r²SCAN+rVV10 predicts that a surface O atom (bonded to 3 Mo, and to W of the adsorbate; 0.1 Å above the adsorbate-free surface's top heavy atom) beside intact adsorbed WF6 on Mo(110), with half a layer of O in threefold hollows (2×1) (coverage 0.89 per nm²) has a smallest bond length d(O–Mo) of 2.12 Å, a distance from O to its farthest bonded Mo neighbor of 2.21 Å and a r(O_surf–W_ads) of 1.97 Å.